DFT results

Within LDA on rescaled PBEsol geometries, the surface step with line direction [001] on the (110) plane of Rh (#225) (non-reconstructed (210) vicinal slab, 1 ML step height, 4.0 Å terrace width) (remark: rough, as it depends on the slab's thickness; such dipoles came out smaller than the few measured ones) is found to have a step dipole moment per period (positive if it lowers the work function) of -0.005 D.